Calculated properties

r2SCAN+rVV10 gives the etch step *TiF + HCl(g) → *TiF-Cl + H (on 1 O), where Cl is shared with Ti (HCl splitting its H-Cl bond) on anatase TiO$_{2}$(101), fluorinated, with 5.2 terminal F and 5.2 bridging F nm⁻² (at a site with one Ti that starts bonded to O at 1.86, O at 1.93, O at 1.93, O at 1.96, O at 2.00 and F at 1.98 Å, 1.16 nm² cell) a r(Ti–Cl) (newly formed bond, product) of 2.75 angstrom.